DFT results

With r²SCAN, we obtain for tetragonal BaMnCuAsTe in P4/nmm a crystallographic density D$_{x}$ of 6.18 g/cm^3, an E$_{compound}$ − E$_{competing}$ phases of 127 meV per atom and a cohesive energy per atom of 3.76 eV/atom. With r²SCAN+rVV10, we obtain for orthorhombic Mn$_{3}$AlAs$_{3}$ in Cmcm a crystallographic density D$_{x}$ of 5.63 g/cm^3, an E$_{compound}$ − E$_{competing}$ phases of 343 meV per atom, a cohesive energy per atom of 3.45 eV/atom and a DOS(E$_{F}$) of 0.40 per eV per atom. With r²SCAN, we obtain for hexagonal Mo$_{6}$CrRe$_{2}$C$_{9}$ in P$\bar{6}$2m a crystallographic density D$_{x}$ of 10.20 g/cm^3, an E$_{compound}$ − E$_{competing}$ phases of 25 meV per atom, a cohesive energy per atom of 6.81 eV/atom and a DOS(E$_{F}$) of 0.17 per eV per atom. With r²SCAN, we obtain for RbAgSnBi2 in P3m1 a crystallographic density D$_{x}$ of 6.82 g/cm^3, an E$_{compound}$ − E$_{competing}$ phases of 28 meV per atom, a cohesive energy per atom of 2.48 eV/atom and a DOS(E$_{F}$) of 0.14 per eV per atom. Calculations on tetragonal Co$_{4}$Rh$_{4}$IrBe$_{3}$ in P4/mmm with r²SCAN yield a crystallographic density D$_{x}$ of 10.51 g/cm^3, an E$_{compound}$ − E$_{competing}$ phases of 24 meV per atom and a DOS(E$_{F}$) of 0.64 per eV per atom. In the lab, NaFeO2 (phase not stated) shows a density of 4.05 g/cm³. Calculations on rhombohedral sodium ferrite in R32 with r²SCAN yield a crystallographic density D$_{x}$ of 2.84 g/cm^3, an E$_{compound}$ − E$_{competing}$ phases of 97 meV per atom and a cohesive energy per atom of 4.55 eV/atom. In the lab, AgNbO3 (perovskite type) shows a density of 6.782 g/cm³ (X-ray cell volume). With r²SCAN, we obtain for rhombohedral silver niobate in R$\bar{3}$ a crystallographic density D$_{x}$ of 6.12 g/cm^3 and a cohesive energy per atom of 5.65 eV/atom. Calculations on tetragonal TiGe$_{2}$O$_{6}$ in P4$_{2}$/mnm with r²SCAN+U yield a crystallographic density D$_{x}$ of 5.50 g/cm^3 and an E$_{compound}$ − E$_{competing}$ phases of 29 meV per atom. With r²SCAN, we obtain for CrNiSi2 in P-3m1 a crystallographic density D$_{x}$ of 5.85 g/cm^3, an E$_{compound}$ − E$_{competing}$ phases of 199 meV per atom, a cohesive energy per atom of 4.55 eV/atom and a DOS(E$_{F}$) of 0.27 per eV per atom. Calculations on Pd13S2 in P-1 with r²SCAN yield a crystallographic density D$_{x}$ of 10.42 g/cm^3, an E$_{compound}$ − E$_{competing}$ phases of 41 meV per atom, a cohesive energy per atom of 4.05 eV/atom and a DOS(E$_{F}$) of 0.57 per eV per atom. Calculations on triclinic CuInAlTe$_{4}$ in P1 with r²SCAN+rVV10 yield a crystallographic density D$_{x}$ of 5.51 g/cm^3, an E$_{compound}$ − E$_{competing}$ phases of 48 meV per atom and a cohesive energy per atom of 3.27 eV/atom. Calculations on hexagonal TiSi$_{2}$N$_{4}$ in P6$_{3}$/mmc with r²SCAN yield a crystallographic density D$_{x}$ of 3.63 g/cm^3, an E$_{compound}$ − E$_{competing}$ phases of 175 meV per atom and a cohesive energy per atom of 5.99 eV/atom. With r²SCAN+rVV10, we obtain for monoclinic Cu$_{2}$Fe$_{2}$WS$_{5}$ in P2$_{1}$/c a crystallographic density D$_{x}$ of 5.74 g/cm^3, an E$_{compound}$ − E$_{competing}$ phases of 87 meV per atom, a cohesive energy per atom of 4.70 eV/atom and a DOS(E$_{F}$) of 0.06 per eV per atom. With r²SCAN+rVV10, we obtain for Pd2Tl2Sn in P-3m1 (no spin) a crystallographic density D$_{x}$ of 11.53 g/cm^3, a cohesive energy per atom of 3.65 eV/atom and a DOS(E$_{F}$) of 0.367 per eV per atom. With r²SCAN, we obtain for Tl4SiO4 in P213 a crystallographic density D$_{x}$ of 7.93 g/cm^3, an E$_{compound}$ − E$_{competing}$ phases of 25 meV per atom and a cohesive energy per atom of 4.20 eV/atom. Calculations on monoclinic copper metasilicate in P2$_{1}$/m with r²SCAN+U yield a crystallographic density D$_{x}$ of 3.76 g/cm^3 and an E$_{compound}$ − E$_{competing}$ phases of 48 meV per atom.